Calculations on Ta2CrRu [No. 225] with GAM yield a frequency of the lowest Γ-point optical mode (negative values denote imaginary frequencies) of 174.8 cm⁻¹.

With r²SCAN, we obtain for BaCdO2 [Pnma] (on the lattice of SrCdO2) a frequency of the lowest Γ-point optical mode (negative values denote imaginary frequencies) of 65.79 cm⁻¹, a mean clamped-ion dielectric constant of 4.676 and an orientationally averaged refractive index in the long-wavelength limit of 2.163.

Calculations on BaCu2BP [No. 107] (using the BaIr2BP cell parameters) with HSE yield a computed band gap E_g of 0.00 eV.

Calculations on Zr2Zn [No. 139] with r²SCAN yield a D(E) averaged from about 0.2 eV below to about 0.2 eV above E_F of 0.943 states/eV per atom, an average electron speed at the Fermi level of 3.347 10⁵ m/s, a ħω_p (directional average) of 4.046 eV, an in-plane Drude plasma frequency of 4.372 eV, a ħω_p,c of 3.299 eV and a ρ_0λ averaged over transport directions of 12.05 10⁻¹⁶ Ω m².

With RPA@r2SCAN, we obtain for Ca2CdTeO6 [R3] a formation enthalpy of -2.19 eV/atom.

Calculations on CsF2 [No. 139] with GGA-PBEsol (remark: without LO-TO splitting) yield a highest Γ-point phonon frequency of 302 cm⁻¹.

Calculations on PdCo3GeSi3 [R3] with PET-OMat-S (machine-learned potential) yield a bulk modulus K of 181 GPa.

With r2SCAN+rVV10, we obtain for Pt6Zn2N [No. 225] (using the Ni6Zn2N cell parameters) a D(E) averaged from about 0.2 eV below to about 0.2 eV above E_F of 0.440 states/eV per atom.